| formula | symmetry | system | method | ionization potential [eV] |
|---|---|---|---|---|
| Cd3 Mg2 Te5(100) | C2 | 5.1 Å slab | PBEsol | 5.6 |